DFT results

We ran PBEsol on r2SCAN geometries on Sb diffusion by exchange with a vacancy in RuSi (#221) (Sb on an Ru site next to an Ru vacancy, the lowest-energy complex having Sb shifted to Si's site, μ limits set by elemental references or spontaneous vacancies, other phases excluded) (remark: the same calculation in r2SCAN missed its lab check; may not be converged with the cell's size; an upper bound; diffusion in real samples may be far faster) and found that its diffusion activation energy at the equilibrium vacancy concentration under Ru-rich conditions is 4.20 eV and its diffusion activation energy at the equilibrium vacancy concentration under Si-rich conditions is 3.28 eV.
We ran DFT-r2SCAN on Zn diffusion by exchange with a vacancy in Re (#194) (replacing rhenium, with a rhenium-site vacancy as its partner) (remark: this method missed its lab check on differences between solutes) and found that its activation energy of diffusion with equilibrium vacancies is 4.88 eV and its extrinsic diffusion activation energy (fixed vacancy concentration) is 1.62 eV.
We ran PBEsol on r2SCAN geometries on Sn migration by the vacancy mechanism in Hf (P63/mmc) (on Hf's site, paired with a vacancy of Hf) (remark: the same calculation in r2SCAN missed its lab check on differences between solutes) and found that its activation energy of diffusion with equilibrium vacancies is 3.17 eV and its extrinsic diffusion activation energy (fixed vacancy concentration) is 0.81 eV.
When Mn migration by the vacancy mechanism in V2AlC (P63/mmc) (on Al's site, paired with a vacancy of Al) is calculated with PBEsol on r2SCAN geometries (remark: the same calculation in r2SCAN missed its lab check; diffusion in real samples may be far faster), the activation energy of diffusion with equilibrium vacancies, referenced to bulk Al is 3.96 eV.
We ran DFT-r2SCAN on Ag diffusion by exchange with a vacancy in TiTaN2 (#141) (ordered compound, not a random alloy, X_N–V_N pair (X = migrating atom)) (remark: this method missed its lab check; diffusion in real samples may be far faster) and found that its activation energy of diffusion with equilibrium vacancies, referenced to N2 is 4.41 eV.
When Sb diffusion by exchange with a vacancy in W (#223) (replacing tungsten, with a tungsten-site vacancy as its partner) is calculated with RPBE on r2SCAN geometries (remark: the same calculation in r2SCAN missed its lab check on differences between solutes), the activation energy of diffusion with equilibrium vacancies is 5.80 eV and the extrinsic diffusion activation energy (fixed vacancy concentration) is 2.33 eV.
We ran PBEsol on r2SCAN geometries on Ge migration by the vacancy mechanism in Ti3SiC2 (P63/mmc) (on Si's site, paired with a vacancy of Si) (remark: the same calculation in r2SCAN missed its lab check; diffusion in real samples may be far faster) and found that its activation energy of diffusion with equilibrium vacancies, referenced to bulk Si is 3.24 eV.
We ran RPBE on r2SCAN geometries on Hf diffusion by exchange with a vacancy in TiN (#225) (substitutional on the Ti site, paired with a Ti vacancy, chemical potentials limited by the elemental phases or spontaneous vacancy formation, competing compounds neglected) (remark: the same calculation in r2SCAN missed its lab check; diffusion in real samples may be far faster) and found that its diffusion activation energy at the equilibrium vacancy concentration under Ti-rich conditions is 6.00 eV and its diffusion activation energy at the equilibrium vacancy concentration under N-rich conditions is 4.24 eV.